Simulation summary

BaLaSbTe (space group R3m), (21-34) surface by r²SCAN → specific surface energy 0.60 J m⁻²
CrB2 (space group P63/mmc), (11-22) surface, no spin by r²SCAN → specific surface energy 2.86 J m⁻²
Co4Ge3Sb6Se3(02-21) surface (space group #148), nonmagnetic calculation by r²SCAN → specific surface energy 0.88 J m⁻²
GeIrS(001) surface (space group #14) by r2SCAN+rVV10 → specific surface energy 1.42 J m⁻²